amorphous InGaZnO_x (In/Ga/Zn molar ratio 1/4/1), O atom (bonded to 1 In, 2 Ga and 1 Zn at 1.88 to 2.20 Å), quenched structure 3, no defects
functional: HSE06 on r2SCAN geometries
remark: such values missed their lab check; a learned potential made the glass
¹⁷O quadrupole coupling constant (C_Q): 2.53 MHz

amorphous indium-zinc oxide (2:1 In:Zn), O atom (bonded to 3 In and 1 Zn; 4.00 Å from the defect) at two interstitial H from a split H2 (charge 0; as one H on metal and a hydroxyl; the metals nearest to either H are Zn at 1.7 Å, In at 2.1 Å, In at 2.6 Å, In at 2.8 Å and In at 2.9 Å)
functional: HSE06 on r2SCAN geometries
remark: such values missed their lab check; a learned potential made the glass
¹⁷O quadrupole coupling constant (C_Q): 3.14 MHz

amorphous gallium-zinc oxide (5:1 Ga:Zn), O atom (bonded to 2 Ga and 2 Zn; 2.85 Å from the defect) at an O vacancy holding one H (charge -1; as H on metal; the missing O was bonded to 3 Ga; nearest metals Ga at 1.6 Å, Ga at 2.1 Å, Ga at 2.2 Å, Zn at 3.2 Å and Ga at 3.6 Å)
functional: HSE06 on r2SCAN geometries
remark: such values missed their lab check; a learned potential made the glass; metals trap two of the electrons
¹⁷O quadrupole coupling constant (C_Q): 2.97 MHz

amorphous Ga-Zn oxide (Ga:Zn = 1:1), O atom (bonded to 1 Ga and 3 Zn; 3.00 Å from the defect) at an O vacancy with one H 4.0 Å away (charge -1; as H on metal; the missing O was bonded to 2 Ga and 2 Zn; the metals nearest to the vacant site are Ga at 1.3 Å, Zn at 1.8 Å, Zn at 2.1 Å, Zn at 3.2 Å and Zn at 3.4 Å)
functional: HSE06 on r2SCAN geometries
remark: such values missed their lab check; a learned potential made the glass; metals trap two of the electrons
¹⁷O quadrupole coupling constant (C_Q): 3.83 MHz